DFT results

DFT-HSE06 predicts that ordered Zr0.25Hf0.75C in Pmmm has an average volume per atom of 13 Å³ per atom.

DFT-HSE06 gives Mo2 V5 in I4/mmm an average volume per atom of 14 Å³ per atom.